1. gaseous MnI2, name: manganese diiodide: PBE0-D3(BJ)//ωB97X-D3(BJ) (remark: not checked against measurements; probably a little low, as the bonds to iodine come out too short) EA (vertical) 1.48 eV, anion vertical detachment energy 1.51 eV
2. beta1-Ni$_{3}$Si: rev-vdW-DF2 nearest-neighbor Ni-Ni distance 2.469 Å, shortest Ni-Si interatomic distance 2.469 Å